Simulation summary

- gas-phase reaction GeH3Cl → GeH3 + Cl: a collision-limit estimate on PBE0-D3(BJ) (remark: not checked against measurements) upper limit of log10 k∞ (k∞ in s⁻¹) at 200 °C -27.2, upper limit of log10 k∞ (k∞ in s⁻¹) at 300 °C -19.5, upper limit of log10 k∞ (k∞ in s⁻¹) at 400 °C -14.2